Calculated properties

Q: What does r2SCAN+rVV10 give for GaAl3Sb4 (P-43m)?
A: The lattice thermal conductivity in its best direction at 300 K by the Boltzmann equation in r2SCAN is 41.42 W/(m K).

Q: What does r2SCAN give for AgAlSi2As4 (No. 82) (temperature: 300, grain: 50)?
A: The lattice thermal conductivity in its best direction at 300 K by the Boltzmann equation in r2SCAN is 12.12 W/(m K), the mean lattice thermal conductivity with one isotope of each element at 300 K by the Boltzmann equation in r2SCAN is 11.37 W/(m K), the share of the heat-carrying phonons' scattering that is by four-phonon collisions at 300 K by the Boltzmann equation in r2SCAN is 14.1 %, the free path beyond which half of the heat is carried at 300 K by the Boltzmann equation in r2SCAN is 201.2 nm, the lattice thermal conductivity along a at 300 K by the Boltzmann equation in r2SCAN is 12.12 W/(m K) and the lattice thermal conductivity along b at 300 K by the Boltzmann equation in r2SCAN is 12.12 W/(m K).